compound & functional & remark & Schottky barrier height for electrons [eV] & Schottky barrier height for holes [eV] \\
\hline
Ag(110)/monolayer α-In2Se3 (tetrahedral In down) & r2SCAN+rVV10 with HSE06 band edges & this method failed a lab check: a barrier's change between two contacts, against spectra & 0.099 & 1.438 \\
TaPd2 contact on InGaAs2(110) & r2SCAN with HSE06 band edges & this method failed its lab check & -0.09 & 0.61 \\
Mo contact on diamond(100) & r2SCAN with HSE06 band edges & this method failed its lab check & 3.96 & 1.34 \\
NbAl3 contact on AlGaAs2(110) & r2SCAN with HSE06 band edges & this method failed its lab check & 0.87 & 0.86 \\